Simulation summary

The Se_i^{×} defect in SeTeTlY (space group R3m) (28-atom cell, from the pure elements) was studied in r2SCAN+SOC (remark: doubtful: it includes the strain energy of another functional's geometry), where its formation energy equals 0.68 eV. Within HSE, a neutral B vacancy in NaSr3Be3B3O9F4 (space group R3m) (46-atom cell) (remark: doubtful: this method may have relaxed the cell to another structure than the given one) is found to have a computed widest gap near the Fermi level of 3.281 eV, a computed gap between filled and empty levels of 2.125 eV, a net spin moment of the cell of 1 μB and a largest spin moment on one atom of 0.735 μB.